Co4Pt2Cu3Ni3 in Pmm2 ((1,1) superlattice) was studied in PBEsol, where its formation energy equals 0.0 eV/atom.
Within vdW-DF2, MnPd2Pt2Ni3 in I4mm ((1,1) superlattice) is found to have a magnetic moment of 0.8 μB/atom.
Mn3Co in Pmmn was studied in PET-OMat-S (machine-learned potential), where its formation energy equals -0.1 eV/atom.
Within SevenNet-0 (machine-learned potential), PdCuTe2Se2 in P2/m ((1,1) superlattice) is found to have a highest zone-centre vibration of the computed cell of 163.3 cm⁻¹.